At the transition-state theory on RPBE//r²SCAN+rVV10 level, the reaction Ga (adatom) + In (top layer) → Ga (top layer) + In (adatom) (an adatom's exchange into the top layer) on clean InP (110) facet (1.47 nm² surface cell) (remark: not checked against measurements) shows a log10 of the rate constant of crossing the barrier in s⁻¹ (400 °C) of 4.4, a log10 of the rate constant of crossing the barrier in s⁻¹ (550 °C) of 5.8 and a log10 of the rate constant of crossing the barrier in s⁻¹ (700 °C) of 6.8.
According to r²SCAN, an O atom (bonded to 2 In, 1 Ga and 1 Zn; 3.24 Å from the defect) at interstitial H (charge +1; as a hydroxyl; nearest metals Ga at 2.3 Å, Zn at 2.5 Å, Zn at 2.9 Å, In at 3.0 Å and In at 3.1 Å) in amorphous mixed oxide of indium, gallium and zinc in the atomic proportions 2:2:1 (remark: not checked against measurements; a learned potential made the glass; without the cell's charged background, about 0.2 eV higher per unit of positive charge; with the core hole its sign may differ) has an initial-state O 1s binding-energy shift (relative to its element's mean in the defect-free film) of 0.40 eV and an initial-state O 1s binding-energy shift (relative to the same atom without the defect) of 0.05 eV.
At the r²SCAN level, a Ga atom (bonded to 4 O; to 5 O without the defect; 3.92 Å from the defect) at interstitial H (charge +1; as a hydroxyl; nearest metals Zn at 2.2 Å, Zn at 2.4 Å, In at 2.5 Å, Ga at 2.7 Å and Ga at 2.8 Å) in amorphous form of InGaZnO4 (remark: such values missed their lab check; a learned potential made the glass; the sign means little, as η is near 1) shows a quadrupole coupling C_Q of ⁷¹Ga of -11.2 MHz and a field-gradient asymmetry η of 0.94.
At the PW6B95-D3(BJ)//ωB97X-D3(BJ) level, an intermediate of the gas-phase ligand exchange Pt(MeCp)(CH3)3 + Al(CH3)2Cl → Pt(MeCp)(CH3)2Cl + Al(CH3)3 (singlet, with both the reactant and the product bonds) (remark: not checked against measurements) shows an enthalpy at 298 K relative to the separated reactants of 35.7 kJ/mol.
According to PBEsol on r²SCAN+rVV10 geometries, a free-standing (010) slab of polar orthorhombic (Pca21) Hf0.5Zr0.5O2 with 2 cation layers (c as the polar axis, Hf layers alternating with Zr layers, each surface carrying 2 adsorbed H2O per 27 Å²) (remark: the same calculation in r2SCAN+rVV10 missed its lab check) has a surface energy (mean of both faces, relative to the crystal and free H2O at 0 K) of -0.14 J/m2.
At the r²SCAN+rVV10 level, cadmium-doped tetragonal Hf0.5Zr0.5O2 (space group P42/nmc) with Cd on 3.12% of its cation sites and compensating vacancies on 1.56% of its O sites (zero external stress, random alloy modelled by one Zr16Hf15CdO63 SQS) shows a mean Bader charge of Cd of 1.35 e, a mean Bader charge of Hf of 2.73 e, a mean Bader charge of Zr of 2.70 e and a mean Bader charge of O of -1.36 e.
At the r²SCAN ΔSCF on r²SCAN+rVV10 geometries level, a C atom (in C3H9Si; bonded to 3 H and Si; C-Si 1.87 Å) of reacted SiMe3Cl (split into C3H9Si (on O) and Cl (on Hf)) on fluorinated monoclinic HfO2(001), with 7.6 bridging F per nm² (coverage 0.95 per nm²) (remark: not checked against measurements; one of several forms of this termination; the surface is metastable, as it has a lower form; other products may be lower) shows a core-level C 1s binding-energy shift (relative to C bonded to 3 H and Si in gaseous SiMe3Cl) of -0.50 eV, an initial-state part of the C 1s shift (relative to C bonded to 3 H and Si in gaseous SiMe3Cl) of 0.75 eV and a final-state (screening) part of the C 1s shift (relative to C bonded to 3 H and Si in gaseous SiMe3Cl) of -1.25 eV.
At the ωB97M-V/SMD//B3LYP-D4 level, the aqueous cleavage of the In-Sb bond of InCl2(H2O)-SbH2 (a cluster model of InSb) by OH⁻ (3 further explicit waters, etchant at 1 mol/L, hydrolysis) (remark: this method missed its lab check; the metal has fewer neighbors than in many solids, so may react far more easily than its film; the metal may hold too few waters; ωB97M-V's barriers on metals are below measured ones) shows a gas-phase electronic part of the Gibbs energy barrier at 25 °C of 120.1 kJ/mol, a continuum solvation part of the Gibbs energy barrier at 25 °C of 14.5 kJ/mol, a zero-point part of the Gibbs energy barrier at 25 °C of -14.2 kJ/mol, a thermal enthalpy part of the Gibbs energy barrier at 25 °C of -2.8 kJ/mol and an entropic (-TΔS) part of the Gibbs energy barrier at 25 °C of 3.9 kJ/mol.
At the CCSD(T)//ωB97X-D3(BJ) level, the electron-induced dipolar dissociation of gaseous TeI4 into I⁻ and TeI3⁺ (remark: not checked against measurements) shows a thermochemical threshold energy at 0 K of 5.26 eV.
At the r²SCAN+rVV10//rev-vdW-DF2 level, the dissociation of SiClI3* into SiClI2* and I* on Si-terminated hexagonal MoSi2(10-11) (remark: the same calculation in rev-vdW-DF2 missed its lab check; the saddle has no imaginary mode on a rigid slab) shows an activation barrier from the adsorbed reactant of 0.33 eV and an energy of the transition state relative to the gas-phase reactant of -0.39 eV.
According to RPBE//r²SCAN+rVV10, the reaction HF(g) → HF(surface, split or whole) on (010) surface of β-Ga2O3, hydroxylated with 5.8 terminal and 5.8 bridging OH groups per nm², following adsorption of 1.5 HF per nm² (1.37 nm² surface cell) (remark: not checked against measurements) has a mean reaction energy (from zero up to this coverage) of -0.74 eV and a mean reaction energy (from 0.7 per nm² up to this coverage) of -0.71 eV.
At the r²SCAN-D4//PBE0-D3(BJ) level, gaseous Ru(allyl)2 (remark: a ground state's spin is unsure) shows an energy of the triplet relative to the singlet of 5.2 kJ/mol.
At the RPBE on r²SCAN geometries level, vacancy-assisted W migration in trigonal ditantalum carbide (Ta2C) in P-3m1, trigonal (substitutional on the Ta site, paired with V_Ta) (remark: not checked against measurements; activation energies built on it missed their lab check) shows a migration barrier (within the (001) plane) of 3.75 eV, a upper bound on the migration barrier (in all three dimensions) of 4.11 eV and a top of the highest hop in which the guest moves (above the lowest guest-vacancy pair) of 3.75 eV.
According to rev-vdW-DF2//PBE0-D3(BJ), the gas-phase reaction Rh(CH2CHCH2)(CO)2 → Rh(CO)2 + CH2CHCH2 (remark: not checked against measurements) has a reaction enthalpy at 298 K of 319.0 kJ/mol.
At the r²SCAN+rVV10 on rev-vdW-DF2 geometries level, an ordered monolayer of the amine C4H11N (R-NH2 → RNH2*, R = butyl) on bare monoclinic WO3(001) (3.69 molecules per nm², 2 per cell) (remark: not checked against measurements) shows a reaction energy per molecule (from the uncoated surface and the gas, negative if favourable) of -1.90 eV.
According to PBEsol, the Al adatom on Al-terminated D513 Ni2Al3(0001) (non-reconstructed surface, lowest-γ termination) (remark: the same calculation in r2SCAN missed its lab check on pure metals' adatoms; this ideal face wouldn't be stable in equilibrium) has a migration barrier of 0.61 eV.